Computed values

At the r2SCAN level, a Ga atom (bonded to 4 O; 3.88 Å from the defect) at an O vacancy (charge 0; the missing O was bonded to 2 In and 1 Ga; nearest metals Ga at 1.4 Å, In at 1.7 Å, In at 2.3 Å, Ga at 3.3 Å and Zn at 3.8 Å) in amorphous InGaZnO4 of low density (4.75 g/cm³) (remark: such values missed their lab check; a learned potential made the glass; the sign means little, as η is near 1) shows a gallium-71 quadrupolar coupling C_Q of 22.3 MHz and an asymmetry ηQ of the quadrupole coupling tensor of 0.90.